Calculated properties

According to DFT (r2SCAN), Au₂HgSiS₄ (I4̄2m, tetragonal) has a density of 7.082 g/cm3, an average distance from each atom to its closest neighbor of 2.293 Å, a lattice parameter a of 5.627 Å, a lattice parameter c of 11.12 Å and an avg. NN distance at the Au site (4 neighbors) of 2.501 Å.

At the DFT-PBEsol level, gadolinium sodium indium sulfide (Gd₃Na₂InS₆) (C2/m, monoclinic) shows a density of 4.821 g/cm3, an average distance from each atom to its closest neighbor of 2.804 Å, a lattice parameter a of 6.903 Å, a cell length b of 11.96 Å, a lattice parameter c of 7.259 Å and a β (conventional cell) of 108.5 deg.